DFT results

Compound & Space group & Case & Theory & Energy difference ΔE with respect to the Cm arrangement having 61% dissimilar-atom pairs [meV per atom] \\
\hline
SnSiGe2 & Cm & Cm order with 44% unlike pairs & MACE-MPA-0 (machine-learned potential) & 8.988 \\
Al2AsSb & Cm & Cm order with 44% unlike pairs & PET-OMAD-S (machine-learned potential) & 9.104 \\